- tetragonal SnTi₂SrO₆ [P4/mmm]: DFT (r2SCAN) length of lattice vector a 3.916 Å, c-axis length 7.839 Å, calculated density 5.499 g/cm3, nearest-neighbor distance averaged over all atoms 2.119 Å